Simulation summary

| formula | space group | case | functional | remark | result |
|---|---|---|---|---|---|
| gallium(III) nitride (GaN) | - | defect pair of a substitutional Zn impurity at the Ga site and a substitutional Cd impurity at the Ga site (ZnGa–CdGa), net spin 1 μB at charge -1 and 0 μB at charge -2, in a metastable form at charge -2 | DFT-r2SCAN | the pair isn't bound at some charges | offset ΔQ of the potential energy curve minima for charge states -1 and -2 0.94 amu^½ Å; largest atom displacement on changing charge state, -1/-2 0.05 Å |
| silicon (Si) | - | defect pair of Se at a substitutional site and Ge at a substitutional site (SeSi–GeSi), net spin 1 μB at charge +1 and 0 μB at charge 0 | DFT-HSE06 | - | offset ΔQ of the potential energy curve minima for charge states +1 and 0 0.36 amu^½ Å; largest atom displacement on changing charge state, +1/0 0.02 Å |
| beta-silicon nitride | - | defect pair of a vacancy on the N sublattice and a substitutional B impurity at the Si site (VN–BSi), on the N site with 3 Si neighbours at a mean 1.73 Å, net spin 0 μB at charge 0 and 1 μB at charge -1 | DD-r²SCAN | one charge is never the lowest (negative U) | offset ΔQ of the potential energy curve minima for charge states 0 and -1 1.76 amu^½ Å; largest atom displacement on changing charge state, 0/-1 0.22 Å |
| gallium(III) phosphide (GaP) | - | vacancy on the P sublattice (VP), net spin 1 μB at charge +2 and 0 μB at charge +1 | HISS | one charge is never the lowest (negative U) | offset ΔQ of the potential energy curve minima for charge states +2 and +1 6.56 amu^½ Å; largest atom displacement on changing charge state, +2/+1 0.51 Å |
| monoclinic hafnia | - | defect pair of a substitutional Si impurity at the Hf site and a substitutional Si impurity at the Hf site (SiHf–SiHf), net spin 0 μB at charge 0 and 1 μB at charge -1 | DFT-r2SCAN | one charge is never the lowest (negative U) | offset ΔQ of the potential energy curve minima for charge states 0 and -1 6.26 amu^½ Å; largest atom displacement on changing charge state, 0/-1 0.76 Å |
| sphalerite (zinc sulphide) | - | S-on-Zn antisite (SZn), net spin 0 μB at charge +2 and 1 μB at charge +1 | HISS | the spin is unsure | offset ΔQ of the potential energy curve minima for charge states +2 and +1 4.97 amu^½ Å; largest atom displacement on changing charge state, +2/+1 0.41 Å |
| 4H-silicon carbide | - | defect pair of an interstitial F atom and a substitutional Mg impurity at the Si site (F_i–Mg_Si), on the hexagonal site of Si, net spin 0 μB at charge -1 and 1 μB at charge -2, in a metastable form at charge -1 | HISS | one charge is never the lowest (negative U) | offset ΔQ of the potential energy curve minima for charge states -1 and -2 8.86 amu^½ Å; largest atom displacement on changing charge state, -1/-2 1.86 Å |
| Si on C's site near the interface of nitrided SiO2 on the polar faces of 4H-SiC | - | 3.1 Å into the 4H-SiC from interface 2, the C face, (000-1), of 4H-SiC against nitrided SiO2, at a site bonded to 4 Si | DFT-HSE06 | one site in one model; this method missed its lab check; includes rebonding | total mass-weighted displacement, 0/-2 10.1 amu^½ Å |
| magnesia (MgO) | - | substitutional Pd impurity at the Mg site (PdMg), net spin 1 μB at charge -1 and 0 μB at charge -2 | HISS | - | offset ΔQ of the potential energy curve minima for charge states -1 and -2 2.60 amu^½ Å; largest atom displacement on changing charge state, -1/-2 0.19 Å |
| interstitial O near the interfaces of the HfO2/SiO2 stack on Si(110) | - | 1.1 Å into the amorphous SiO2 from interface 1, the upper (110) face of Si against SiO2, bonded to 2 Si at charge 0, bonded to 2 Si at charge -2 | DFT-HSE06 | one site in one model; one charge is only metastable; its rebonding leaves an atom further out short of a bond; the defect moves or rebonds away from this site; this method missed its lab check; includes rebonding | total mass-weighted displacement, 0/-1 12.9 amu^½ Å |
| aluminum nitride (AlN) | - | substitutional Re impurity at the Al site (ReAl), net spin 5 μB at charge -1 and 4 μB at charge -2, in a metastable form at charge -2 | DD-r²SCAN | - | offset ΔQ of the potential energy curve minima for charge states -1 and -2 4.08 amu^½ Å; largest atom displacement on changing charge state, -1/-2 0.27 Å |
| β-gallium(III) oxide | C2/m | defect pair of a vacancy on the Ga sublattice and a substitutional Ca impurity at the Ga site (VGa–CaGa), on the Ga site with 4 O neighbours at a mean 1.84 Å and the Ga site with 4 O neighbours at a mean 1.84 Å, net spin 4 μB at charge +2 and 3 μB at charge +1, in a metastable form at charge +1 | DD-r²SCAN | it has rearranged away from the named sites; one charge is never the lowest (negative U); the same atoms are lower as another defect; the spin is unsure | offset ΔQ of the potential energy curve minima for charge states +2 and +1 2.64 amu^½ Å; largest atom displacement on changing charge state, +2/+1 0.19 Å |
| monoclinic zirconium dioxide | P2_1/c | substitutional Ba impurity at the Zr site (BaZr), net spin 2 μB at charge +2 and 1 μB at charge +1 | DFT-r2SCAN | the same atoms are lower as another defect; one charge would lose its carrier to a band | offset ΔQ of the potential energy curve minima for charge states +2 and +1 2.44 amu^½ Å; largest atom displacement on changing charge state, +2/+1 0.17 Å |
| vacant O site near the interface of SiO2 on both polar faces of Al0.25Ga0.75N | - | 1.0 Å into the amorphous SiO2 from interface 1, the metal face, (0001), of Al0.25Ga0.75N against SiO2, at a site bonded to 1 Al + 1 Si | DFT-HSE06 | one site in one model; one charge is only metastable; this method missed its lab check; includes rebonding | total mass-weighted displacement, 0/-2 12.7 amu^½ Å |
| wurtzite beryllia | P6_3mc | vacancy on the O sublattice (VO), net spin 0 μB at charge +2 and 1 μB at charge +1 | HISS | - | offset ΔQ of the potential energy curve minima for charge states +2 and +1 1.81 amu^½ Å; largest atom displacement on changing charge state, +2/+1 0.37 Å |
| zinc(II) oxide (ZnO) | - | defect pair of a vacancy on the O sublattice and a substitutional S impurity at the O site (VO–SO), net spin 1 μB at charge +1 and 0 μB at charge 0 | DFT-r2SCAN | one charge is never the lowest (negative U) | offset ΔQ of the potential energy curve minima for charge states +1 and 0 5.30 amu^½ Å; largest atom displacement on changing charge state, +1/0 0.39 Å |